Simulation summary

formula & symmetry & system & functional & remark & result \\
\hline
amorphous In-Ga oxide (In:Ga = 1:5) & - & In atom (bonded to 6 O at 2.11 to 2.32 Å), defect-free, quenched sample 4 & HSE06 on r2SCAN geometries & such values missed their lab check, which had only other elements; a learned potential made the glass & nuclear quadrupole interaction constant C_Q(¹¹⁵In) -230 MHz \\
bare (001) surface of the monoclinic polymorph of ZrO2 & - & ordered monolayer of the phosphonic acid C10H6F17O3P (R-PO(OH)2 → RPO3H* + H*, R = 1H,1H,2H,2H-perfluorodecyl, H* on a surface anion), 3.73 molecules per nm², 1 per cell & rev-vdW-DF2 & not checked against measurements; the surface may rebuild to a lower form & ΔE_rxn per molecule (vs uncoated surface + gas, negative if favourable) -3.94 eV; area-normalized reaction energy with respect to the uncoated substrate and the vapor (negative values favorable) -14.7 eV/nm² \\
monoclinic HfO2 & P21/c & F on O's site next to Lu on Hf's site, charge +1, spin 1/2, on the O site with 3 Hf at a mean 2.08 Å, about C1 symmetry, nucleus: O with 3 Hf at 2.06 to 2.17 Å, 2.52 Å from the atom with the most spin & DD-PBE0 on HSE06 geometries & - & ¹⁷O isotropic hyperfine coupling constant -26.7 MHz; anisotropic ¹⁷O hyperfine coupling constant b (A∥ = a + 2b) -29.2 MHz; oxygen-17 quadrupole coupling constant (QCC) -2.86 MHz; spin-up minus spin-down electron count in the atom's Voronoi cell 0.177 electrons \\
NiSi & #62 & cadmium substitutional on nickel, rich limits set by the pure elements or spontaneous vacancies, ignoring other compounds & DFT-r2SCAN & not checked against measurements & defect formation energy of dissolved Cd, Ni-rich chemical potentials, bulk Cd reference 3.65 eV; defect formation energy of dissolved Cd, Si-rich chemical potentials, bulk Cd reference 2.70 eV \\
alpha-Ge & - & substitutional phosphorus dopant complexed with a substitutional tin dopant, at the measured lattice, charge +1 & DFT-r2SCAN & - & ⟨q_Bader⟩ over 3 Ge atoms at 3.0 Å from the defect centre 0.16 e; ⟨q_Bader⟩ over 2 Ge atoms at 3.2 Å from the defect centre -0.09 e; Q_Ge (Bader, single atom at r = 3.3 Å from the defect centre) -0.09 e; ⟨q_Bader⟩ over 2 Ge atoms at 4.1 Å from the defect centre 0.00 e; ⟨q_Bader⟩ over 3 Ge atoms at 4.2 Å from the defect centre 0.00 e; ⟨q_Bader⟩ over 3 Ge atoms at 5.0 Å from the defect centre 0.00 e \\
amorphous Ga-Zn oxide (Ga:Zn = 2:1) & - & O atom (bonded to 2 Ga and 1 Zn at 1.83 to 2.00 Å), defect-free, quenched sample 4 & DFT-r2SCAN & such values missed their lab check; a learned potential made the glass & ¹⁷O quadrupole coupling constant (C_Q) 5.56 MHz; η (EFG) 0.23 \\
amorphous Ga2O3 (a-Ga2O3) & - & O atom (bonded to 3 Ga at 1.86 to 1.92 Å) (the lower in coupling of 2 such), defect-free, quenched sample 6 & DFT-r2SCAN & such values missed their lab check; a learned potential made the glass & ¹⁷O quadrupole coupling constant (C_Q) 5.72 MHz; η (EFG) 0.38 \\
a-InGaZnO (In:Ga:Zn = 5:1:6) & - & O atom (neighbours Zn at 1.94 Å (which has 4 O), Zn at 1.94 Å (4 O), In at 2.14 Å (6 O); 3.61 Å from the defect) at an O vacancy (charge 0; the missing O was bonded to 1 In and 3 Zn; nearest metals In at 1.8 Å, Zn at 1.9 Å, Zn at 2.1 Å, Zn at 2.7 Å and Zn at 3.7 Å), 1 eV broadening, energy scale calibrated to ZnO's measured peak & LAK with a full core hole on r2SCAN geometries & such values missed their lab check; a learned potential made the glass & leading-edge position of the O K-edge XAS at σ_abs = 0.25 Mb 531.42 eV; centre of gravity of the oxygen K-edge X-ray absorption spectrum over 528–548 eV 538.26 eV; 1st peak energy in O K-XANES (of 4 peaks) 533.9 eV; photon energy of O K-edge absorption peak 2 of 4 537.5 eV; position of the 3rd of 4 oxygen K-edge X-ray absorption peaks 542.9 eV; O K-edge XAS peak position (4th of 4 peaks) 545.3 eV \\
monolayer of WSe2 & - & one impact of a neutral 35 eV Ar atom, incident along the normal, on a line that passes 0.51 Å from Se at the top and 1.48 Å from W 1.7 Å below the top, slab at 0 K, depths below the host's highest atom, negative above it & r2SCAN molecular dynamics & one trajectory, not a mean & E_kin of the projectile at 45.1 fs 7.34 eV; E_kin of the projectile at 55.9 fs 8.06 eV; E_kin of the projectile at 66.1 fs 9.04 eV; E_kin of the projectile at 75.8 fs 9.31 eV; E_kin of the projectile at 85.5 fs 9.34 eV \\
Mo at the Σ7 (321)[-111] symmetric tilt grain boundary in fcc Ir & - & most stable site, one solute atom per 0.83 nm² & DFT-r2SCAN & - & smallest Mo-Ir spacing around the Mo solute 2.59 Å; Bader partial charge of the Mo impurity atom 1.22 e; Mo solute Voronoi volume 13.9 Å3 \\
gas-phase protolytic ligand exchange between MoF5 and (CH3)3CNH2 forming Mo((CH3)3CNH)F4 and HF & - & - & ωB97X-D3(BJ) & - & Δ‡S at 298 K and 1 bar (doublet PES, referenced to separated reactants) -190.4 J/(mol K); ΔE_ZPE (doublet TS minus separated reactants) -0.3 kJ mol⁻¹ \\
surface reaction CH2CNH_ads → CH2CN_ads + H_ads on RuAl(110), Al/Ru termination & - & - & harmonic transition-state theory on RPBE//rev-vdW-DF2 & - & log10 of the forward rate coefficient in s⁻¹ at 200 °C 1.4; log10 of the forward rate coefficient in s⁻¹ at 300 °C 3.5; log10 of the forward rate coefficient in s⁻¹ at 400 °C 5.0; log10 of the reverse rate constant in s⁻¹ at 300 °C, per site at unit coverages 2.6; log10 γ at 300 °C, γ = reaction probability per gas-surface collision -1.6 \\
amorphous In2O3 (a-In2O3) & - & O atom (bonded to 3 In; 1.90 Å from the defect) at interstitial H (charge +1; as a hydroxyl; nearest metals In at 2.4 Å, In at 2.7 Å, In at 2.7 Å, In at 2.8 Å and In at 2.8 Å) & HSE06 on r2SCAN geometries & such values missed their lab check; a learned potential made the glass & ¹⁷O quadrupole coupling constant (C_Q) 4.41 MHz \\
amorphous ternary oxide containing indium and zinc in a mole ratio of 1 to 2 & - & Zn atom (bonded to 4 O; 2.33 Å from the defect) at interstitial H (charge -1; as a hydroxyl; nearest metals Zn at 2.3 Å, In at 2.4 Å, Zn at 2.5 Å, Zn at 2.6 Å and In at 3.1 Å) & DFT-r2SCAN & such values missed their lab check; a learned potential made the glass; it may ionize in a larger cell; metals trap two of the electrons, and in HSE06 such forms are almost never as stable as charge +1; includes a lasting rearrangement of the glass & ⁶⁷Zn quadrupole coupling constant (C_Q) -11.6 MHz; η (EFG) 0.79 \\
CoAl & Pm-3m & in compression along [100], other stresses relaxed & DFT-r2SCAN & run without spin, though a magnetic state lies lower at the highest stress; past the first instability in r2SCAN & strain perpendicular to both the compression axis and [010] at 20% axial shortening 7.1 %; strain perpendicular to both the compression axis and [010] at 22% axial shortening 9.2 %; strain perpendicular to both the compression axis and [010] at 24% axial shortening 11.0 %; strain perpendicular to both the compression axis and [010] at 26% axial shortening 12.6 %; strain perpendicular to both the compression axis and [010] at 28% axial shortening 14.7 %; strain perpendicular to both the compression axis and [010] at 30% axial shortening 16.3 % \\
rutile SnO2 & - & indium substitutional on tin, net spin 1 μB at charge 0 and 0 μB at charge -1 & HISS & such barriers missed their lab check, and real ones can be far lower & height of the crossing point above the initial-state minimum in the configuration coordinate diagram, electron capture at q = 0 0.36 eV; Marcus barrier for conduction-band electron capture by the 0 charge state 0.39 eV; classical barrier for hole capture at charge state -1 (configuration-coordinate diagram) 0.00 eV; Marcus activation energy for hole capture by the defect in charge state -1 0.01 eV \\
SiH3Cl adsorbate on RuSi(110) in the CsCl structure, terminated by both Ru and Si, carrying 12.3 preadsorbed F per nm² & - & 0.97 nm² cell & rev-vdW-DF2 & the surface itself rearranges; the layer rearranges into a lower form than its reference; an adsorbed state may be short-lived; it may split as it lands; the layer has a lower arrangement that the search missed; may include a further rebuilding of the surface & closest Si(ads)–Ru(surf) contact 2.98 Å; closest H(ads)–Ru(surf) contact 1.79 Å; length of the longest Si-H bond within the adsorbed species 1.57 Å; intra-adsorbate Si–Cl bond length 2.04 Å \\
the transition state of the gas-phase protolysis Pt(CH3)2(cod) + HN(CH3)2 → Pt(N(CH3)2)(CH3)(cod) + CH4 & - & singlet path; cod: 1,5-cyclooctadiene & ωB97X-D3(BJ) & - & d(H–C) of the forming bond 1.40 Å; Mayer bond order of the forming H-C bond 0.52 \\
P at the coincidence interface of Ir(111) with two sheets of graphene & - & one solute atom per 0.83 nm², matched at 13:16 surface cells, rotated by 13.9°, graphene strained by -0.5% and -0.5% & r2SCAN+rVV10 & not checked against measurements; an idealized interface, with no sites tried inside the graphene & free-surface segregation energy from a substitutional site in bulk Ir (negative if bound) (solute on the graphene fracture surface) 2.11 eV \\
clean MgO(100) slab & - & C atom (bonded to 3 F and C; C-F 1.32 to 1.37 Å, C-C 1.54 Å) of intact adsorbed hexafluoroacetylacetone (enol), coverage 0.71 per nm² & r2SCAN on r2SCAN+rVV10 geometries & at best metastable, as a reacted form is lower; a bond of the surface opens & Q_Bader of C (ground state) 1.78 e \\
amorphous In-Ga-Zn oxide (In:Ga:Zn = 1:3:6) & - & O atom (bonded to 1 In, 1 Ga and 2 Zn; 3.32 Å from the defect) at an O vacancy (charge 0; the missing O was bonded to 1 Ga and 3 Zn; nearest metals Zn at 1.4 Å, Ga at 1.6 Å, Zn at 2.4 Å, Zn at 2.6 Å and Zn at 3.3 Å) & HSE06 on r2SCAN geometries & such values missed their lab check; a learned potential made the glass; includes a lasting rearrangement of the glass & ¹⁷O quadrupole coupling constant (C_Q) 1.55 MHz \\
excess P atom in non-crystalline Ru72B28 & - & relaxed from the largest voids, mean over sites & DFT-r2SCAN & a learned potential made the glass & q_Bader(P) at the energy minimum -0.17 e; Bader atomic volume of P in the relaxed resting position 11.6 Å3; atomic magnetic moment of P at a local energy minimum 0 μB; relaxed NN distance around P 2.23 Å \\
BiSbTe3 & #10 & indium substitutional on bismuth, an ordered alloy & r2SCAN+rVV10 with HSE06 band edges & a further charge may be stable; this method missed its lab check & only stable charge state 0.00 e \\
gaseous MnCp(CO)(N2) & - & name: carbonyl(cyclopentadienyl)(dinitrogen)manganese & ωB97M-V//ωB97X-D3(BJ) & a ground state's spin is unsure; spin-contaminated & energy of the relaxed anion relative to the anion at the neutral geometry -0.19 eV \\
hydrogen-free a-SiOC containing 9 at.% carbon (Si42C10O64 cell) & - & reaction Si-O + CH3OH → Si-OCH3 + H-O of one molecule with one Si-O bond, at one 1.66 Å bond picked as typical, with the attacked Si bonded to 3 O and 1 C, and the leaving O to 2 Si at an angle of 129° to the bond & transition-state theory on r2SCAN+rVV10 & not checked against measurements; the glass is a bond-switching model; no tunnelling or back reaction & log10(A/s⁻¹) at 25 °C (ZPE term included in A) 12.5; log10 of the rate constant in s⁻¹ from the pre-reaction complex at 400 °C -6.0; common logarithm of the rate per bond in s⁻¹ at sorption equilibrium with 1 bar of gas at 400 °C -9.3; log10(A/s⁻¹) at 400 °C (ZPE term included in A) 11.6; log10 of the rate constant in s⁻¹ from the pre-reaction complex at 900 °C 1.2; common logarithm of the rate per bond in s⁻¹ at sorption equilibrium with 1 bar of gas at 900 °C -3.7 \\
a-InGaZnO (In:Ga:Zn = 1:4:1) & - & O atom (bonded to 1 In and 2 Ga; 3.10 Å from the defect) at an O vacancy (charge +2; the missing O was bonded to 2 Ga and 1 Zn; nearest metals Zn at 2.0 Å, Ga at 2.3 Å, Ga at 2.6 Å, In at 3.0 Å and Ga at 3.7 Å) & DFT-r2SCAN & not checked against measurements; a learned potential made the glass; includes a lasting rearrangement of the glass; without the cell's charged background, about 0.2 eV higher per unit of positive charge; with the core hole its sign may differ & initial-state O 1s binding energy relative to the average for oxygen in the defect-free film 0.16 eV; defect-induced initial-state shift in the O 1s binding energy of the same atom 0.20 eV \\
adsorbate-free Pt(111) surface & - & ordered monolayer of the sulfonic acid C10H5F17O3S (R-SO3H → RSO3* + ½ H2, R = 1H,1H,2H,2H-perfluorodecyl), 2.5 molecules per nm², 1 per cell & BEEF-vdW on rev-vdW-DF2 geometries & not checked against measurements & ΔE_rxn per molecule (vs uncoated surface + gas, negative if favourable) -0.83 eV; work function of the surface without the monolayer 5.92 eV \\
bare 4H-SiC(11-20) & - & etch step SF4(g) → F (on 1 Si) + SF3 (on 1 C) (SF4 breaking its S-F bond), 1.07 nm² cell & r2SCAN+rVV10 & not checked against measurements & reaction energy relative to the separated reactants -2.84 eV \\
aqueous-phase rupture of the Ge–O linkage in GeF3-OSiH3, a cluster mimicking the oxide on SiGe, by HF in the presence of H3O⁺ & - & 3 further explicit waters, etchant at 1 mol/L, its parts already together, associative path & ωB97M-V/SMD//B3LYP-D4 & this method missed its lab check; the vibrations don't confirm a saddle & ΔE‡_elec(gas) contribution to ΔG‡ (25 °C) 6.3 kJ mol⁻¹; continuum solvation term of the activation Gibbs energy ΔG‡ at 25 °C 34.8 kJ mol⁻¹; ΔZPE term of the free-energy barrier ΔG‡ at 25 °C -5.9 kJ mol⁻¹; thermal enthalpy contribution to the Gibbs free energy of activation at 25 °C -0.3 kJ mol⁻¹; entropic barrier −TΔS‡ at 25 °C -1.1 kJ mol⁻¹ \\
N-vacancy defect near the interface between Si3N4 and GaN(1-100) & - & 6.3 Å into the GaN from interface 2, at a site bonded to 4 Ga, Fermi level at the VBM of GaN, against N2 molecules & DFT-HSE06 & one site in one model; not checked against measurements & defect formation energy in charge state +1 1.10 eV; defect formation energy in charge state 0 4.12 eV; defect formation energy in charge state -1 7.22 eV \\
diamond cubic Si & #227 & substitutional hafnium dopant, neutral, Hf relaxed off the site & PBEsol (partly with r2SCAN force constants) + T-matrix & not checked against measurements; from a small supercell, whose images affect the defect strongly & lowest phonon scattering resonance frequency (sharp or broad) from phase-shift analysis 1.7 THz \\
SiH2Cl2 adsorbed on amorphous Ta2O5 with 4.7 OH per nm² & - & coverage 0.79 per nm², intact & r2SCAN+rVV10 & one small patch, and a learned potential made the glass; the surface is metastable, as it has a lower form; at best metastable, as a reacted form is lower in r2SCAN+rVV10 & energy cost of deforming the surface to its adsorbed geometry 0.80 eV; E(adsorbate in adsorbed geometry) − E(relaxed free adsorbate) 1.47 eV; interaction energy between the distorted adsorbate and distorted surface -3.22 eV; non-local dispersion part of the adsorption energy -0.32 eV; ΔZPE of adsorption 0.05 eV; harmonic wavenumber of the highest-frequency adsorbate mode 2288 1/cm \\